DFT results

1. intermediate in the aqueous cleavage of the Si-O bond of Si(CH3)-O at a corner of the cage Si4O6, whose other corners bear H (a cluster model of a low-k organosilicate) by OH⁻, 3 further explicit waters, etchant at 1 mol/L, associative path; at this point: adduct: B3LYP-D4/C-PCM Si-O distance (bond to the leaving group) 1.953 Å
2. the first transition state in the aqueous cleavage of the Si-O bond of Si(OSiH3)2(OH)-OSiH3 (a cluster model of SiO2) by H2SO4, 3 further explicit waters, etchant at 1 mol/L, its parts already together, associative path; at this point: Si-O forms and H transfer: B3LYP-D4/C-PCM Si-O distance (bond to the leaving group) 1.794 Å, magnitude of the imaginary frequency 512 cm-1, Si-O distance (forming bond) 1.974 Å, angle between the forming bond and the bond to the leaving group 176 degrees
3. 2nd TS for Si-O cleavage with NH<sub>2</sub>O⁻(aq) as the etching species and the Si(OSiH<sub>3</sub>)<sub>3</sub>-OH cluster standing in for SiO<sub>2</sub>, 3 further explicit waters, etchant at 1 mol/L, associative path; at this point: Si-O forms: B3LYP-D4/C-PCM Si-O distance (bond to the leaving group) 1.743 Å, magnitude of the imaginary frequency 89 cm-1, Si-O distance (forming bond) 2.685 Å, angle between the forming bond and the bond to the leaving group 77 degrees
4. intermediate of the aqueous Si(OH)<sub>3</sub>-OSi(OH)<sub>3</sub> + OH⁻ reaction (Si–O cleavage, SiO<sub>2</sub> cluster model), 1 further explicit water, etchant at 1 mol/L, associative path; at this point: adduct: B3LYP-D4/C-PCM Si-O distance (bond to the leaving group) 1.764 Å
5. the second intermediate in the aqueous cleavage of the Si-O bond of Si(OH)F2-OSiH3 (a cluster model of SiO2) by HF, 3 further explicit waters, etchant at 1 mol/L, associative path; at this point: adduct: B3LYP-D4/C-PCM Si-O distance (bond to the leaving group) 1.912 Å
6. fourth transition state in the aqueous cleavage of the Si-O bond of SiF3-OAs(OH)2 (a cluster model of arsenic-doped oxide) by HF, 3 further explicit waters, etchant at 1 mol/L, associative path; at this point: H transfer: B3LYP-D4/C-PCM Si-O distance (bond to the leaving group) 1.973 Å, magnitude of the imaginary frequency 449 cm-1
7. the reactant complex of the gas-phase reaction Si(CH3)3(OCH3) + SiF(OSiH3)3 → SiF(CH3)3 + Si(OCH3)(OSiH3)3, singlet; second reactant: a molecular model of a fluoride; surface modeled: silica: ωB97X-D3(BJ) Si-O distance (bond that the reaction forms) 3.16 Å, Si-O Mayer bond order (bond that the reaction forms) 0.00
8. second intermediate in the aqueous cleavage of the Si-O bond of Si(OSiH3)2(NH2)-OSiH3 (a cluster model of silicon oxynitride) by acid hydrolysis with H3O⁺, 3 further explicit waters, etchant at 1 mol/L, associative path; at this point: adduct: B3LYP-D4/C-PCM Si-O distance (bond to the leaving group) 1.754 Å
9. second transition state in the aqueous cleavage of the Si-O bond of SiH3-OSiH3 (a cluster model of hydrogen silsesquioxane) by HF2⁻, 3 further explicit waters, etchant at 1 mol/L, associative path; at this point: Si-O breaks and 2 H transfers: B3LYP-D4/C-PCM Si-O distance (bond to the leaving group) 2.096 Å, magnitude of the imaginary frequency 687 cm-1
10. the second intermediate in the aqueous cleavage of the Si-O bond of SiF3-OB(OH)3⁻ (a cluster model of borosilicate glass) by OH⁻, 3 further explicit waters, etchant at 1 mol/L, associative path; at this point: adduct: B3LYP-D4/C-PCM (remark: continuum solvation is poor at so high a charge) Si-O distance (bond to the leaving group) 1.719 Å
11. first transition state in the aqueous cleavage of the Si-O bond of SiH-O at a corner of the cage Si4O6, whose other corners bear H (a cluster model of hydrogen silsesquioxane) by HF, 3 further explicit waters, etchant at 1 mol/L, associative path; at this point: Si-F forms and H transfer: B3LYP-D4/C-PCM Si-O distance (bond to the leaving group) 1.676 Å, magnitude of the imaginary frequency 179 cm-1, Si-F distance (forming bond) 2.340 Å, angle between the forming bond and the bond to the leaving group 83 degrees
12. second transition state in the aqueous cleavage of the Si-O bond of Si(OSiH3)2(OH)-OSiH3 (a cluster model of SiO2) by acetic acid, 3 further explicit waters, etchant at 1 mol/L, associative path; at this point: H transfer: B3LYP-D4/C-PCM Si-O distance (bond to the leaving group) 1.809 Å, magnitude of the imaginary frequency 517 cm-1